| formula | case | theory | remark | most stable charge state over the full Si bandgap [e] |
|---|---|---|---|---|
| Si dangling bond (backed by three O) with added H near the interface of SiO2 on Si(001) under 1.5% biaxial tension | distance from interface 2 into the amorphous SiO$_{2}$: 3.6 Å | HISS | one site in one model; shallow levels aren't counted; a lower structure may be missing | 0.00 |
| B_Si close to the Si$_{4}$O$_{5}$N$_{2}$–Si(001) interface | 3.5 Å from interface 1 on the Si side | HISS | one site in one model; shallow levels aren't counted | -1 |
| a regular Si atom (as a self-trapping site) near the interface of HfO2/SiO2 on Si(110) | 2.4 Å into the amorphous SiO2 from interface 1, the upper (110) face of Si against SiO2, at a site bonded to 4 O | r2SCAN | one site in one model; shallow levels aren't counted | 0.00 |
| interstitial O near the interface of Hf$_{0.5}$Zr$_{0.5}$O$_{2}$/SiO$_{2}$ on Si(001) | 0.1 Å deep on the Si side of interface 4, lower Si(001)/SiO$_{2}$, 2 Si bonds at q = 0, 2 Si bonds at q = -2 | HSE06 | one site in one model; shallow levels aren't counted; the defect moves or rebonds away from this site | 0.00 |